First-principles data

A random distribution of silicon vacancies in vanadium disilicide in #180 (defect concentration 5% on the Si sublattice, 3.2 per 100 sites overall, FM starting configuration) was studied in PBEsol, where its shortest distance from V to the nearest V equals 2.97 Å, its shortest distance from V to the nearest Si equals 2.42 Å and its shortest distance from Si to the nearest Si equals 2.39 Å.